{"formula": "Hf₂TeSe₃", "sg": "P3̄m1, No. 164", "case": "two-dimensional crystal, thickness 1 layer", "xc": "PBE+D3(BJ)", "remark": "doubtful", "electronic density of states near the Fermi level (within about 0.2 eV) [states/eV per atom]": 0.100}
{"formula": "LaAl3", "case": "(0001) film, about 9 Å thick, with Au for the outermost Al", "xc": "r²SCAN+rVV10", "electronic density of states near the Fermi level (within about 0.2 eV) [states/eV per atom]": 0.605}
{"formula": "CuSn₄(110) slab", "sg": "Ccce, No. 68", "case": "5.6 Å thick", "xc": "PBEsol", "electronic density of states near the Fermi level (within about 0.2 eV) [states/eV per atom]": 0.420}
{"formula": "PbSiGe₂(112̄0) slab", "sg": "P3m1, No. 156", "case": "4.2 Å thick", "xc": "PBE", "remark": "doubtful", "electronic density of states near the Fermi level (within about 0.2 eV) [states/eV per atom]": 0.297}
{"formula": "MnFeNi₂", "sg": "Pmmm, No. 47", "xc": "LDA (VWN)", "electronic density of states near the Fermi level (within about 0.2 eV) [states/eV per atom]": 1.121, "spin polarization ratio near the Fermi energy [%]": -27.07, "largest on-site spin moment [μ_B]": 3.069}
{"formula": "NiO", "sg": "Fm-3m", "xc": "revPBE", "remark": "not the ground state", "electronic density of states near the Fermi level (within about 0.2 eV) [states/eV per atom]": 0.442, "Fermi velocity averaged over the Fermi surface [10⁵ m/s]": 2.659, "spin polarization ratio near the Fermi energy [%]": 14.15, "largest on-site spin moment [μ_B]": 1.526, "experimental value": "ordered moment 2 μB (for Ni, bulk)"}
{"formula": "LiAg₂(001) slab", "sg": "P2/m, No. 10", "case": "13.5 Å thick", "xc": "r²SCAN", "electronic density of states near the Fermi level (within about 0.2 eV) [states/eV per atom]": 0.293}
{"formula": "rhombohedral V₂O₃", "xc": "PBE", "remark": "doubtful", "electronic density of states near the Fermi level (within about 0.2 eV) [states/eV per atom]": 0.318, "spin polarization ratio near the Fermi energy [%]": 41.38}
{"formula": "CuO(101) slab", "sg": "P4₂/mmc, No. 131", "case": "5.0 Å thick", "xc": "BLYP+U", "electronic density of states near the Fermi level (within about 0.2 eV) [states/eV per atom]": 0.450}
{"formula": "CrB-type SrSi(100) slab", "case": "7.2 Å thick", "xc": "PBE+D3(BJ)", "electronic density of states near the Fermi level (within about 0.2 eV) [states/eV per atom]": 0.711}
{"formula": "TaReSi₄", "sg": "C2/m, No. 12", "xc": "WC", "electronic density of states near the Fermi level (within about 0.2 eV) [states/eV per atom]": 0.199}
{"formula": "PdNiSi₂(100) slab", "sg": "Pmn2₁, No. 31", "case": "10.2 Å thick", "xc": "PBE", "electronic density of states near the Fermi level (within about 0.2 eV) [states/eV per atom]": 0.368}
{"formula": "CaMnSi(100) slab", "sg": "P4/nmm, No. 129", "case": "9.8 Å thick", "xc": "PBE", "electronic density of states near the Fermi level (within about 0.2 eV) [states/eV per atom]": 0.792, "spin polarization ratio near the Fermi energy [%]": -18.04, "largest on-site spin moment [μ_B]": 2.419}
{"formula": "TiPtSi2", "sg": "Pmn21", "case": "(100) surface, 6.0 Å film", "xc": "PBE", "electronic density of states near the Fermi level (within about 0.2 eV) [states/eV per atom]": 0.616}
{"formula": "Zr₃C₂N(101̄0) slab", "sg": "P6₃22, No. 182", "case": "14.6 Å thick", "xc": "LDA", "electronic density of states near the Fermi level (within about 0.2 eV) [states/eV per atom]": 0.410}
{"formula": "Au₂InSn(100) slab", "sg": "Pmn2₁, No. 31", "case": "4.0 Å thick", "xc": "r²SCAN", "remark": "doubtful", "electronic density of states near the Fermi level (within about 0.2 eV) [states/eV per atom]": 0.337}